[r2SCAN meta-GGA] Y2GaAlO6 (P21/c): shear modulus = 108 GPa, Young's modulus = 276 GPa
[r2SCAN meta-GGA] Ba2Sr(O2)3 (C2/m): bulk modulus = 79 GPa
[r2SCAN meta-GGA] Y4Pt2N (Fd-3m): formation energy = -1.3 eV per atom
[r2SCAN meta-GGA] Ta2Bi2N (P-3m1): shear modulus = 17 GPa, Young's modulus = 45 GPa